First-principles data

According to WC, C11b Cr₂Al in #139 has an electronic density of states near the Fermi level (within about 0.2 eV) of 0.863 states/eV per atom and a mean Fermi speed of 2.722 10⁵ m/s. According to r2SCAN-L, Mg3HgAg2 in P4/mmm has an electronic density of states near the Fermi level (within about 0.2 eV) of 0.305 states/eV per atom. According to LDA, PtNiGeSi in #99 has an electronic density of states near the Fermi level (within about 0.2 eV) of 0.246 states/eV per atom and a mean Fermi speed of 6.084 10⁵ m/s. At the r²SCAN level, Zr3Pd4In2 in P-3m1 shows an electronic density of states near the Fermi level (within about 0.2 eV) of 0.500 states/eV per atom. At the r2SCAN+rVV10 level, V₂AlN in #194 (in the Ti₂AlN lattice) shows an electronic density of states near the Fermi level (within about 0.2 eV) of 0.795 states/eV per atom. According to LDA, TiFe₂Al in #123 has an electronic density of states near the Fermi level (within about 0.2 eV) of 1.226 states/eV per atom, a mean Fermi speed of 2.007 10⁵ m/s and a maximum local spin moment of 0.000 μ_B. At the r²SCAN level, Ru₅Ir in #65 shows an electronic density of states near the Fermi level (within about 0.2 eV) of 0.939 states/eV per atom. According to AM05, Pd2TeSe6 in P-31m (remark: doubtful) has an electronic density of states near the Fermi level (within about 0.2 eV) of 0.418 states/eV per atom.